Computed values

When the (110) surface of Pt5Rh (space group P4/mmm) (3.9 Å film) is calculated with PET-MAD-S 1.6 (machine-learned potential), the γ_surf is 2.19 J m⁻². When the (11-20) surface of BaGa2LaPd2 (space group P-3m1) (9.0 Å film) is calculated with BEEF-vdW (remark: doubtful: it includes the strain energy of another functional's geometry), the γ_surf is 0.82 J m⁻². When the (001) surface of AsTeY (space group Pnma) (4.0 Å film) is calculated with PBEsol, the γ_surf is 0.63 J m⁻². When the (100) surface of AlGaPd (space group I4mm) (10.0 Å film) is calculated with LDA (remark: doubtful: it includes the strain energy of another functional's geometry), the γ_surf is 1.28 J m⁻².